Within r²SCAN+rVV10, atomic F adsorbed on fluorinated β-Ga2O3(010), with 2.9 terminal F and 8.7 bridging F per nm² (coverage 0.73 per nm²) (remark: the surface is metastable, as it has a lower form; a bond of the surface opens) is found to have a surface deformation energy of 3.17 eV, an interaction energy between the deformed adsorbate and the deformed surface of -4.83 eV, a nonlocal correlation contribution to the adsorption energy (dispersion) of -0.07 eV, a change in zero-point vibrational energy on adsorption of 0.06 eV and a highest harmonic ν̃ of the adsorbate of 490 1/cm.
Ga on Ge's site in rutile GeO2 [P42/mnm] (in its lowest form at each charge) was studied in r²SCAN (remark: not checked against measurements), where its minimum principal component of the elastic dipole tensor, charge state -1, Fermi level at the valence band maximum (positive for expansion) equals 1.8 eV, its second-largest principal value of the elastic dipole tensor Pij at q = -1 with the Fermi level at the valence band edge (positive sign for expansion) equals 5.8 eV and its highest elastic dipole principal value for the defect with charge -1, Fermi level at the top of the valence band (expansion positive) equals 7.0 eV.
Within r²SCAN, the (11-20) Be surface [P6_3/mmc] (15.8 Å slab, with a stepped cut in a cell of 3.57 × 7.84 Å, for the Be atom 2.13 Å below the outermost atom) is found to have a nearest-neighbour Be-Be distance of 2.132 Å.
Within r²SCAN + T-matrix and Boltzmann transport, interstitial Cu in cubic BAs [F-43m] (charge +1, no free-carrier scattering, 1e20 defects/cm³) (remark: this method missed its lab check on dopants that give free carriers) is found to have a mean defect-induced phonon scattering rate at 1.5 THz of 0.44 ns⁻¹, a mean defect-induced phonon scattering rate at 2 THz of 2.4 ns⁻¹, a mean defect-induced phonon scattering rate at 3 THz of 190 ns⁻¹, a mean defect-induced phonon scattering rate at 4 THz of 50 ns⁻¹, a mean defect-induced phonon scattering rate at 6 THz of 50 ns⁻¹ and a mean defect-induced phonon scattering rate at 8 THz of 35 ns⁻¹.